According to r²SCAN, the Th-Ir-In compound Th2Ir2In in P4/mbm has a shear modulus of 42 GPa and a Young's modulus of 113 GPa. According to GGA-PBE, the Tb-Pd-In compound TbPd5In4 in C2/m has a shear modulus of 27 GPa and a Young's modulus of 75 GPa. According to r²SCAN+U, ZnCo2O4 in Fd-3m has a shear modulus of 94 GPa and a Young's modulus of 248 GPa. According to r²SCAN, LaAuGe in P-6m2 has a shear modulus of 39 GPa and a Young's modulus of 101 GPa. According to GGA-PBE, cubic ReO3 in Pm-3m has a shear modulus of 129 GPa and a Young's modulus of 329 GPa. In experiments on it, the shear modulus is 110.4 GPa (cubic, 300 K, Hill average from single-crystal elastic constants, ultrasonic pulse). At the r²SCAN level, calcium osmium boride (CaOs2B2) in Fddd shows a shear modulus of 48 GPa and a Young's modulus of 131 GPa. According to r²SCAN, titanium tungsten beryllium boride (TiWBe4B4) in Cmmm has a shear modulus of 194 GPa and a Young's modulus of 453 GPa. According to r²SCAN+rVV10, Cs2InIO6 in R-3m has a shear modulus of 46.3 GPa and a Young's modulus of 119 GPa. At the r²SCAN level, HfZrZn2 in Fm-3m shows a shear modulus of 54 GPa and a Young's modulus of 142 GPa. At the r²SCAN+rVV10 level, NaLiB2O4 in P21/c shows a shear modulus of 34 GPa and a Young's modulus of 87 GPa. At the r²SCAN level, KZn4As3 in P4/mmm shows a shear modulus of 18 GPa and a Young's modulus of 47 GPa. At the r²SCAN level, the Sc-Co-Al compound ScCo2Al in Fm-3m shows a shear modulus of 113 GPa and a Young's modulus of 276 GPa.